Computed values

## bare Rh(111), surface Rh atom (bonded to 9 Rh, and to Ta of the adsorbate; 0.2 Å above the adsorbate-free surface's top heavy atom) beside reacted Ta(NMe2)5 (split into C8H24N4Ta (on Rh) and C2H6N (on Rh)), coverage 1.01 per nm²
r2SCAN+rVV10 results
remark: other products may be lower
minimum Rh–Rh bond length: 2.65 Å
d_max(Rh–Rh): 2.78 Å
substrate–adsorbate bond distance d(Rh–Ta): 2.47 Å